- (101) surface of α-cristobalite SiO2 with a single-silanol density of 4.9 nm⁻², surface O atom (bonded to 2 Si, and to La of the adsorbate; 1.7 Å below the adsorbate-free surface's top heavy atom) beside the adsorbed product of the step La-O-H* + Hf(NMe2)4 → La-O-Hf(NMe2)3* + HNMe2 (earlier: LaCp3 binds at O-H and loses Cp as CpH, then H2O replaces the grafted group's Cp with OH, releasing CpH (twice)), surface coverage 0.61 nm⁻²: r2SCAN ΔSCF on r2SCAN+rVV10 geometries (remark: its lab check passed, but had no case like this; the product may have lower forms) BE(O 1s) relative to E_vac of the surface prior to adsorption (single-line experimental calibration) 538.15 eV, oxygen 1s core-electron binding energy shift (ΔCEBE) from the same level in the substrate 0.18 eV, initial-state O 1s chemical shift referenced to the substrate signal 0.40 eV, screening component of the substrate-referenced oxygen 1s binding-energy shift -0.22 eV